Calculated properties

* hydroxylated hexagonal La2O3(0001), with 10.0 OH per nm², O atom (bonded to H and C, and to La of the surface; donating an H bond to O) of intact adsorbed MeOH, coverage 0.83 per nm²: r²SCAN ΔSCF on r²SCAN+rVV10 geometries (remark: not checked against measurements; one of several forms of this termination; the surface is metastable, as it has a lower form; a bond of the surface opens) initial-state part of the O 1s shift (relative to O bonded to H and C in gaseous MeOH) -0.63 eV
* Ru (elemental ruthenium) (P63/mmc, #194), Si_Ru + C_i defect complex, 96-site supercell, 4.50 Å apart, sharing 1 host neighbour, C beside 6 Ru: r2SCAN relaxation volume difference ΔΩ_rel (pair minus sum of isolated defects) -0.3 Å³, largest shift in position of any host atom 0.14 Å, net Bader charge of silicon 0.36 e, minimum Si-Ru distance 2.58 Å, offset Δr(Si) from the lattice site 0.07 Å, net Bader charge of carbon -0.83 e
* α-aluminum(III) oxide, interstitial tantalum, net spin 1 μB at charge +2 and 2 μB at charge +1: HISS (remark: one charge is never the lowest (negative U)) offset ΔQ of the potential energy curve minima for charge states +2 and +1 1.86 amu^½ Å, largest single-atom relaxation between charge states +2 and +1 0.14 Å
* amorphous In-Zn-O with In:Zn = 1:5, O atom (bonded to 1 In and 3 Zn; 3.96 Å from the defect) at interstitial H (charge +1; as a hydroxyl; nearest metals Zn at 2.4 Å, Zn at 2.4 Å, Zn at 2.6 Å, Zn at 2.6 Å and In at 2.7 Å): HSE06 on r²SCAN geometries (remark: such values missed their lab check; a learned potential made the glass; the sign means little, as η is near 1) electric quadrupole coupling constant C_Q of the O-17 nucleus -2.36 MHz
* uncoated RuAl(110) substrate, ordered monolayer of the alkyne C10H18 (R-C≡CH → RCC* + ½ H2, R = octyl): rev-vdW-DF2 (remark: this kind of calculation missed its lab check; r2SCAN+rVV10's magnetism here may be an artefact) surface coverage that minimizes the energy per molecule (out of 3.19, 3.99 and 5.32) 3.99 molecules/nm²
* amorphous phase of In-Ga-Zn-O with 1:1:2 cation stoichiometry, O atom (bonded to 2 In and 1 Ga; 3.63 Å from the defect) at interstitial H (charge -1; as a hydroxyl; nearest metals Ga at 2.3 Å, Zn at 2.5 Å, Ga at 2.5 Å, Ga at 2.8 Å and Zn at 3.0 Å): r2SCAN (remark: not checked against measurements; a learned potential made the glass; metals trap two of the electrons, and in HSE06 such forms are almost never as stable as charge +1; includes a lasting rearrangement of the glass; without the cell's charged background, about 0.2 eV higher per unit of positive charge; with the core hole its sign may differ) initial-state chemical shift of the O 1s binding energy from its mean in the defect-free film 0.04 eV, ΔE_B(O 1s, initial state) with respect to the same site in the defect-free cell -0.06 eV
* amorphous Ga-Zn-O with Ga:Zn = 2:1, O atom (bonded to 3 Ga and 1 Zn; 3.11 Å from the defect) at an O vacancy holding two H (charge +2; as one H on metal and a hydroxyl; the missing O was bonded to 2 Ga and 1 Zn; nearest metals Ga at 1.7 Å, Zn at 2.0 Å, Ga at 2.5 Å, Zn at 2.9 Å and Ga at 3.1 Å): r2SCAN (remark: such values missed their lab check; a learned potential made the glass; includes a lasting rearrangement of the glass) electric quadrupole coupling constant C_Q of the O-17 nucleus -1.75 MHz, η_Q 0.14
* β-Si3N4 (P63/m), Ge on Si's site next to P on Si's site, net spin 1 μB at charge 0 and 0 μB at charge -1, in a metastable form at charge -1: DD-r²SCAN (remark: one charge is never the lowest (negative U); such values missed their lab check) lattice relaxation energy in charge state 0, starting from the relaxed structure of charge state -1 1.76 eV, S (q = 0, from the q = -1 geometry) 42, energy of the effective phonon mode at charge 0, 1D configuration coordinate for the 0/-1 transition 39 meV, lattice relaxation energy in charge state -1, starting from the relaxed structure of charge state 0 1.38 eV, S (q = -1, from the q = 0 geometry) 32, energy of the effective phonon mode at charge -1, 1D configuration coordinate for the 0/-1 transition 38 meV
* amorphous InGaZnO4 of low density (5.24 g/cm³), O atom (bonded to 2 In and 2 Zn; 2.69 Å from the defect) at an O vacancy with one H 2.4 Å away (charge -1; as H on metal; the missing O was bonded to 1 Ga and 2 Zn; the metals nearest to the vacant site are Zn at 1.5 Å, Ga at 1.6 Å, Zn at 1.6 Å, Zn at 3.5 Å and Ga at 3.6 Å): r2SCAN (remark: not checked against measurements; a learned potential made the glass; metals trap two of the electrons, and in HSE06 such forms are almost never as stable as charge +1; without the cell's charged background, about 0.2 eV higher per unit of positive charge; with the core hole its sign may differ) initial-state chemical shift of the O 1s binding energy from its mean in the defect-free film -0.14 eV, ΔE_B(O 1s, initial state) with respect to the same site in the defect-free cell -0.10 eV
* hydroxylated (-111) face of monoclinic-phase HfO2 bearing 2.3 terminal and 2.3 bridging OH groups per square nanometer, C atom (bonded to 2 H and O, and to O of the surface) of intact adsorbed HCHO, coverage 0.76 per nm²: HSE06 ΔSCF on r²SCAN+rVV10 geometries (remark: not checked against measurements; a bond of the surface opens) shift in C 1s binding energy from that of C bonded to 2 H and O in HCHO vapor -2.17 eV
* Zr substituting for Al at the Σ5 (310)[001] symmetric tilt grain boundary in CsCl-type RhAl, one solute atom per 0.84 nm²: RPBE (remark: not checked against measurements) Δ(2γ_int) per solute atom in the Rice-Wang model, solute in the as-cleaved position (negative = embrittling) 0.23 eV
* cubic diamond (carbon), platinum substitutional, charge +1, spin 1/2, about C3v symmetry, nucleus: C with 4 C at 1.52 to 1.55 Å, 5.45 Å from the atom with the most spin, mean of 3 alike: HSE06 carbon-13 contact hyperfine coupling 10.7 MHz, axial component b of the carbon-13 hyperfine tensor (A∥ = a + 2b) 1.35 MHz, Voronoi spin population of the atom 0.010 electrons, s-projected spin magnetization within the atom's PAW sphere 0.002 electrons, N_p↑ − N_p↓ in the atom's PAW sphere 0.006 electrons
* adsorbate-free anatase TiO2(101), reaction Ti* + SiBr4(g) → [1 Si in Ti's place]* + TiBr4(g) at a top Ti atom (originally bonded to 5 O), 1.55 nm² cell: HSE06-D3(BJ)//r²SCAN+rVV10 (remark: not checked against measurements) ΔE_rxn of the conversion -0.04 eV
* bare α-quartz SiO2(0001), dangling bonds closed as Si–O–Si bridges, etch step (*O)SiF3 + Cl2(g) → *OCl + SiClF3(g) (Cl2 breaking the last Si-O back bond; once the site has reacted with 3 HF), 1.44 nm² cell: rev-vdW-DF2//r²SCAN+rVV10 (remark: not checked against measurements) ΔE_ads prior to reaction (< 0 when bound) -0.21 eV, relative energy of the separated products (separated reactants = 0) 1.24 eV, final-state energy relative to the separated reactants (products still adsorbed) 1.03 eV, E_des of the gaseous product 0.21 eV
* cassiterite (tin(IV) oxide), substitutional nitrogen on the oxygen site complexed with substitutional nitrogen on the oxygen site, charge -1, spin 1/2, about Cs symmetry, nucleus: Sn with 6 O at 2.04 to 2.07 Å, 4.7 Å from the atom with the most spin: r²SCAN on HSE06 geometries (remark: the isotropic part lacks core polarization) Fermi contact term of the ¹¹⁹Sn hyperfine interaction 28.2 MHz, ¹¹⁹Sn dipolar hyperfine coupling T (A∥ = a_iso + 2T) 0.65 MHz
* gaseous GaMe2(AsH3), name: (arsine)dimethylgallium: binary-encounter-Bethe (BEB) theory on G0W0 levels//ωB97X-D3(BJ) (remark: this method missed its lab check) total electron-impact ionization cross section at the peak 16.1 Å²
* ZnSe (zinc monoselenide), substitutional niobium on the zinc site: HSE06 (remark: less sure for a partly filled d or f shell; the host's gap may be too narrow) (+1/+2) thermodynamic transition level above the valence band edge 0.40 eV, (+1/+2) thermodynamic transition level below the conduction band edge 2.02 eV, (0/+1) thermodynamic transition level above the valence band edge 2.19 eV, donor ionization energy (0/+1) 0.23 eV
* reaction Ir(hfac)(CO)2* + O* → Ir(hfac)(CO)* + CO2* on Ir(111) precovered with 5.0 O per nm², 1.61 nm² cell, hfac: hexafluoroacetylacetonate: harmonic transition-state theory on rev-vdW-DF2 (remark: this method missed its lab check on clean surfaces' barriers; the barrier may be far too high, as the path may not begin at the reactant's lowest pose; the barrier may be too low, as DFT didn't follow the whole path; DFT didn't follow the whole path; may be too fast, as any rise to the separated fragments isn't counted) base-10 logarithm of the per-site forward rate constant in s⁻¹ at 200 °C and unit coverages -9.6, base-10 logarithm of the per-site forward rate constant in s⁻¹ at 300 °C and unit coverages -5.6, base-10 logarithm of the per-site forward rate constant in s⁻¹ at 400 °C and unit coverages -2.8
* β-Ga2O3 (C2/m), Hg on Ga's site, charge +1, spin 1, on the Ga site with 6 O at a mean 2.00 Å, about Cs symmetry, nucleus: Ga with 6 O at 1.91 to 2.13 Å, 3.19 Å from the atom with the most spin, mean of 2 alike: HSE06 (remark: the isotropic part lacks core polarization) smallest-magnitude principal value of the ⁶⁹Ga hyperfine tensor -17.9 MHz, intermediate-magnitude principal value of the ⁶⁹Ga hyperfine tensor -18.1 MHz, principal value of A(⁶⁹Ga) with the greatest magnitude -18.3 MHz
* inward diffusion of C at the Ni/Si-terminated NiSi(010) surface, axes b < a < c, 1.7 C atoms/nm², from its most stable site on the surface to that up to 2.15 Å deep: BEEF-vdW + harmonic transition-state theory on rescaled rev-vdW-DF2 geometries and vibrations (remark: not checked against measurements; the saddle leads to a state with a displaced host atom) decadic logarithm of the 200 °C rate coefficient in s⁻¹ -1.4, decadic logarithm of the 300 °C rate coefficient in s⁻¹ 1.1, decadic logarithm of the 400 °C rate coefficient in s⁻¹ 2.9
* the reaction Rh(C2H4)2(acac)* + O* → Rh(C2H4)2* + CH3C(O)2CHC(CH3)O* on Rh(211) precovered with 7.9 O per nm², 1.78 nm² cell, acac: acetylacetonate: rev-vdW-DF2 (remark: this method missed its lab check on clean surfaces' barriers; the barrier may be too high, as the path starts above the reactants' lowest state; only an estimate, as no saddle converged; it binds differently on the clean surface; the clean surface's cell may differ in width; the clean surface's value is doubtful) transition-state energy relative to that on the clean surface, both referenced to the gas phase 4.32 eV
* uncovered (100) face of copper, Si atom (bonded to 3 C and Cl) of intact adsorbed SiMe3Cl, coverage 0.99 per nm²: RPBE ΔSCF on r²SCAN+rVV10 geometries (remark: its lab check passed, but had no case like this; the hole is probably overscreened in this small cell) binding energy of the Si 2p3/2 photoemission line (zero at the Fermi level, calibrated using one measured line) 101.54 eV
* uncoated GaN(10-10) substrate, ordered monolayer of the phosphonic acid C7H9O3P (R-PO(OH)2 → RPO3H* + H*, R = benzyl, H* on a surface anion), 3.04 molecules per nm², 1 per cell: BEEF-vdW on rev-vdW-DF2 geometries (remark: not checked against measurements; protons moved, so the layer isn't quite the equation's product) average reaction energy per adsorbate (uncoated surface and gas as reference, negative = favourable) -5.12 eV
* gas-phase ligand exchange Ni(acac)2 + Si2H6 → NiH(acac) + CH3C(O)CHC(CH3)OSiH2SiH3, acac: acetylacetonate: ωB97X-D3(BJ) new Ni–H bond length in the first product 1.53 Å, Mayer bond order of the new Ni-H bond in the first product 0.98, Hirshfeld atomic charge of nickel in product 1 0.32 e, new Si–O bond length in the second product 1.70 Å, Mayer bond order between the newly bonded Si and O atoms in the second product 1.09, Si Hirshfeld charge (reaction site, product 2) 0.28 e
* bare wurtzite ZnO(10-10), band of the Hf-Cl stretch of Cl bonded to Hf (mixed with the antisymmetric Zn-O stretch of O bonded to Hf and three Zn; one mode per cell) at the reacting site after the step HfCl4 → HfCl3* + Cl*, 1.3 nm² cell: PBEsol (remark: not checked against measurements; the product may have lower forms; less sure, as it couples to atoms that were held) infrared intensity per cell for polarization perpendicular to the surface 8.8 km/mol
* Si (elemental silicon) (Fd-3m, #227), Ga_Si at the 60° perfect dislocation, Burgers vector 1/2⟨110⟩, line along ⟨110⟩, glide plane (111), core structure: glide set, with a 5/7 ring and its core atoms paired along the line, one defect per 15.4 Å of line: HSE06 on r²SCAN geometries (remark: not checked against measurements) lowest-formation-energy charge state in the dislocation core, E_F at midgap -1 e, ground-state charge of the defect in bulk material away from the dislocation, E_F at the middle of the band gap -1 e
* bare TiN(100) slab, one impact of a neutral 5 eV O atom, incident along the normal, on a line that passes 1.08 Å from N at the top and 1.12 Å from Ti 0.2 Å below the top, slab at 0 K: r²SCAN molecular dynamics (remark: one trajectory, not a mean) maximum depth d_max of O below the topmost host atom (negative above it) -0.79 Å, minimum projectile–N distance along the trajectory 1.73 Å, minimum projectile–Ti distance along the trajectory 1.36 Å
* c-diindium trioxide, interstitial nickel, charge +4, no free-carrier scattering, 1e20 defects/cm³: PBEsol (partly with r²SCAN force constants) + T-matrix and Boltzmann transport (remark: the same calculation in r2SCAN missed its lab check on dopants that give free carriers; the defect's scattering is probably a little low) average phonon-defect scattering rate at 0.5 THz due to force-constant changes only 0.68 ns⁻¹, average phonon-defect scattering rate at 1 THz due to force-constant changes only 11 ns⁻¹, average phonon-defect scattering rate at 1.5 THz due to force-constant changes only 58 ns⁻¹, average phonon-defect scattering rate at 2 THz due to force-constant changes only 240 ns⁻¹, average phonon-defect scattering rate at 3 THz due to force-constant changes only 170 ns⁻¹, average phonon-defect scattering rate at 4 THz due to force-constant changes only 180 ns⁻¹
* single aluminum adatom at a close-packed step of V(110): transition-state theory on RPBE with PBEsol's prefactor (remark: the same calculation in r2SCAN+rVV10 missed its lab check on barriers) periphery-diffusion hopping rate per path along the foot of the step at 25 °C 5.8e+08 s⁻¹, periphery-diffusion hopping rate per path along the foot of the step at 100 °C 3.4e+09 s⁻¹, periphery-diffusion hopping rate per path along the foot of the step at 250 °C 2.6e+10 s⁻¹, periphery-diffusion hopping rate per path along the foot of the step at 400 °C 7.9e+10 s⁻¹
* gaseous MnCp(CO)(PF3)⁺, quartet, cation of: carbonyl(cyclopentadienyl)(trifluorophosphine)manganese: ωB97M-V//ωB97X-D3(BJ) (remark: a ground state's spin is unsure) relative electronic energy of the sextet (quartet = 0) 0.14 eV
* gas-phase oxidative addition of N2H4 to NiCl2 to form Ni(NH2)2Cl2: ωB97X-D3(BJ) (ωB97X-V for some structures) (remark: spin-contaminated) transition-state entropy at 298 K and 1 bar relative to the separated reactants, singlet path -154.0 J/(mol K), ΔZPE‡ (singlet path, relative to separated reactants) -11.8 kJ/mol
* 4H-carborundum, substitutional scandium on the silicon site complexed with antisite silicon on the carbon sublattice, 4H polytype, charge 0, spin 1/2, on the quasi-cubic site of C and the quasi-cubic site of Si, about C3v symmetry, nucleus: C with 4 Si at 1.96 to 1.99 Å and 1 Sc at 2.28 Å, 4.81 Å from the atom with the most spin: PBEsol on HSE06 geometries carbon-13 contact hyperfine coupling -0.46 MHz, axial component b of the carbon-13 hyperfine tensor (A∥ = a + 2b) 1.79 MHz, Voronoi spin population of the atom 0.014 electrons